SnPb₃S₄ (P4/mmm, No. 123) / HSE06 / computed band gap: 0.3 eV
InZrY₂N (P4/mmm, No. 123) / SevenNet-0 (machine-learned potential) / V/N: 21 A^3/atom